Simulation summary

We ran HSE06 on Sr2Hg(BO3)2 (space group C2/m) and found that its theoretical direct band gap is 3.03 eV, its theoretical band gap with SOC is 2.92 eV and its theoretical Eg^dir (with SOC) is 2.99 eV.